Simulation summary

crystal & symmetry & case & method & remark & result & measured \\
\hline
Ta$_{2}$AlO$_{6}$(100) surface & No. 136 & film thickness 9.3 Å & HSE03 & - & computed E$_{g}$^dir 1.584 eV & - \\
ScSCl & No. 59 & 2D slab, number of layers: 2 & HSE06+D3 & - & computed E$_{g}$^dir 3.227 eV; orientationally averaged effective hole mass (harmonic average) 0.448 mₑ & - \\
Si$_{3}$C(11-20) surface & No. 187 & film thickness 8.5 Å & r²SCAN & - & computed E$_{g}$^dir 0.357 eV & - \\
InAl$_{3}$As$_{2}$Sb$_{2}$(11-20) surface & No. 156 & film thickness 10.6 Å & HSE03 & - & computed E$_{g}$^dir 1.414 eV & - \\
Ag$_{2}$TeO$_{3}$(001) surface & No. 14 & film thickness 7.2 Å & HSE12s & - & computed E$_{g}$^dir 3.674 eV & - \\
Ba$_{2}$HfO$_{4}$(001) surface & No. 139 & film thickness 20.0 Å & GGA-PBEsol & doubtful: the cell, or its vacuum, may be too small for this result & computed E$_{g}$^dir 3.147 eV & - \\
Sr$_{2}$ZnNBi(010) surface & No. 11 & film thickness 6.3 Å & HSE & - & computed E$_{g}$^dir 1.173 eV & - \\
Hg$_{2}$Zn$_{3}$Se$_{3}$Te$_{2}$(11-20) surface & No. 160 & film thickness 6.3 Å & AM05 & - & computed E$_{g}$^dir 1.578 eV & - \\
RbH$_{2}$OF(010) surface & No. 62 & film thickness 6.2 Å & vdW-DF3-opt2 & - & computed E$_{g}$^dir 4.842 eV & - \\
Li$_{2}$SeI$_{6}$ & No. 148 & 2D slab, 1L & PBEsol+D3(BJ) & - & computed E$_{g}$^dir 1.757 eV & - \\
Ag$_{2}$GeS$_{2}$Se & No. 36 & - & HSE12s & - & computed E$_{g}$^dir 1.649 eV & - \\
ordered Hg$_{0.25}$Zn$_{0.75}$S(11-20) surface & No. 156 & film thickness 7.7 Å & DFT-LDA & - & computed E$_{g}$^dir 1.812 eV & - \\
Na3Sr2CaSb2Bi & Amm2 & (010) surface, 20.9 Å film & HSE & - & computed E$_{g}$^dir 0.863 eV & - \\
CaSnO3 & R-3 & (10-11) surface, 18.2 Å film & r²SCAN & - & computed E$_{g}$^dir 2.827 eV & - \\
CoAsS & Pmn21 & - & r²SCAN & doubtful: the gap is so narrow that the bands may be crossed or inverted & computed E$_{g}$^dir 1.066 eV & - \\
Mg$_{2}$Ga$_{2}$S$_{2}$Se$_{3}$ & No. 164 & - & HISS & - & computed E$_{g}$^dir 2.060 eV; orientationally averaged effective hole mass (harmonic average) 0.541 mₑ & - \\
GaAl$_{2}$AsSb$_{2}$(100) surface & No. 119 & film thickness 4.2 Å & HSE & - & computed E$_{g}$^dir 1.901 eV & - \\
Ba$_{2}$SiO$_{2}$S$_{2}$ & No. 11 & - & MS-PBEl & - & computed E$_{g}$^dir 3.853 eV & - \\
Mg$_{2}$NF(110) surface & No. 141 & film thickness 4.4 Å & HSEsol & - & computed E$_{g}$^dir 1.065 eV & - \\
NaMg2AlS4 & I-42m & (100) surface, 15.0 Å film & BLYP & - & computed E$_{g}$^dir 2.192 eV & - \\
rock salt GaN(110) surface & No. 225 & film thickness 13.4 Å & r²SCAN & - & computed E$_{g}$^dir 0.296 eV & bulk GaN (hexagonal, P63mc): band gap 3.5 eV (0 K) \\
LaY$_{3}$S$_{6}$(010) surface & No. 11 & film thickness 7.9 Å & HSE & - & computed E$_{g}$^dir 2.953 eV & - \\
MgCu$_{2}$Se$_{2}$ & - & (11-20)-oriented film, ~8 Å thick, indexed on the ordered crystal's axes, outermost Se replaced by Te & HSE & - & computed E$_{g}$^dir 1.520 eV & - \\
BeZn$_{2}$SeTe$_{2}$(11-20) surface & No. 156 & film thickness 6.1 Å & HSE & - & computed E$_{g}$^dir 2.729 eV & - \\